## ScMgCo4B4 [P4/mmm]
r²SCAN results
absorption cross section per unit volume of a small sphere in water from 400 to 700 nm: 15 μm²/μm³
absorption cross section per unit volume of a small sphere in water from 700 to 1350 nm: 5.2 μm²/μm³

## C6H6N2O [No. 14]
r2SCAN+rVV10 results
E(VB) − E(VB−1): 0.00 eV